Computed values

Formula, Space group, System, Functional, Remark, Result
trigonal B2 In1 P2 Sb1, #156, -, PET-OMat-S (machine-learned potential), -, volume 18.4 Å³ per atom
tetragonal Ru1 Ta2 Ti2, #139, -, PET-OMat-S (machine-learned potential), -, C44 53.65 GPa; Voigt-Reuss-Hill Poisson ratio ν_VRH 0.390; isotropic aggregate VP 4.490 km/s; polycrystalline transverse sound velocity 1.910 km/s; elastic Debye temperature θD 252.5 K
orthorhombic Ge3 La2 Ni1, #25, -, r2SCAN meta-GGA, -, resistivity ρ at 300 K 102.7 μΩ·cm
orthorhombic germanium ditelluride (GeTe2), #60, "+2.25% shear, axes [100] and [001]", r2SCAN meta-GGA, without LO-TO splitting, ω_max(Γ) 163 1/cm
tetragonal Cd1 Mg1 Zn2, #139, -, r2SCAN meta-GGA, -, volume 17.6 Å³ per atom
orthorhombic Al2 Ta1 Ti1, #65, -, HSE06 hybrid DFT, -, volume 16.3 Å³ per atom
rhombohedral As5 B2 Ga2 In1, #160, under 3 GPa pressure, r2SCAN meta-GGA, -, volume 19.4 Å³ per atom
monoclinic Al2 As3 B2 P1, #6, -, PBE0, -, calculated band-gap energy 1.56 eV
tetragonal Cd1 O2 Zn1, #123, "ε_[001] = +1.2%, uniaxial", DFT (PBEsol), -, electronic DOS in a window of about ±0.2 eV centered on the Fermi energy 0.110 states/eV per atom; total energy per atom referenced to zero strain 0.653 meV atom⁻¹; uniaxial normal stress (compression negative) 1.485 GPa
VTiSn2C4, P3m1, -, PET-OMat-S (machine-learned potential), -, frequency of the lowest Γ-point optical mode (negative values denote imaginary frequencies) 41.60 1/cm
CdZn3O4, R3m, at 3 GPa, HSE06 hybrid DFT, -, a 3.285 Å; c 32.51 Å; crystal density 6.108 g/cc; average nearest-neighbor distance 1.979 Å; ⟨d⟩ from the O site to its 4 NNs 2.022 Å
cubic Hf1 Ru1 Te1, #216, -, DFT (PBEsol), doubtful: the gap is so narrow that the bands may be inverted, electron effective mass 0.14 mₑ